formula	space group	system	method	remark	result
α-cristobalite SiO₂(101) with a single-silanol density of 4.9 nm⁻²	-	band of the O-H stretch of OH bonded to Si (one mode per cell) at the reacting site after the step Sn-O-H* + HfCl4 → Sn-O-HfCl3* + HCl (earlier: SnCl4 binds at O-H and loses Cl as HCl, then H2O replaces the grafted group's Cl with OH, releasing HCl (three times)), cell area 1.6 nm²	r2SCAN+rVV10	such values missed their lab check in r2SCAN+rVV10; the product may have lower forms	harmonic frequency 3813 cm^-1; anharmonic frequency (Morse estimate) 3626 cm^-1; harmonic frequency of the deuterated isotopologue (D replacing H) 2777 cm^-1
monoclinic HfO2	P21/c	interstitial B	r2SCAN with HSE06 band edges	a lower state may be missing; the host's gap may be too narrow	(-/3-) charge transition level above the VBM 4.82 eV; (-/3-) charge transition level below the CBM 0.86 eV